First-principles data

At the r²SCAN level, SnIn2AuBa (Imm2) shows a D(EF) with spin-orbit interaction of 0.40 per eV per atom.

According to r²SCAN, ZnAgF5 (P-1) has an electric field gradient Vzz at Zn of 4.01 ×10²¹ V/m², an asymmetry parameter of the electric field gradient at Zn of 0.45, a Zn quadrupolar coupling magnitude of 11.8 MHz and a highest Zn NQR frequency of 3.42 MHz.

At the HSE06 level, barium hexatitanate (BaTi6O13) (P-1) shows a theoretical minimum vertical gap between the valence and conduction bands of 4.33 eV and a theoretical energy gap including spin-orbit interaction of 4.31 eV.

According to HSE06, IrFeMg2O6 (R3) has a theoretical minimum vertical gap between the valence and conduction bands of 1.38 eV.